| compound | symmetry | system | experiment | functional | remark | result |
|---|---|---|---|---|---|---|
| Sc4TiTe3 | Pm-3m | - | - | PBEsol | - | cell volume per atom 24.2 Å3/atom |
| PuGe3 | Pm-3m | - | density = 10.07 g/cm³ (AuCu3 type, X-ray), a = 4.223 Å (cubic) | PBEsol | not the ground state | density ρ 10.45 g cm⁻³; mean nearest-neighbor separation 2.961 Å; lattice parameter a 4.187 Å; mean Ge-site bond distance (CN = 12) 2.961 Å |
| TaS2H | R3m | - | - | HSE06+D3(BJ) | - | calculated E_gap 2.57 eV |
| TiRh4Zn2Ge | P4/mmm | (001) plane strained biaxially by -1% | - | HSE06 | - | cell volume per atom 13.4 Å3/atom |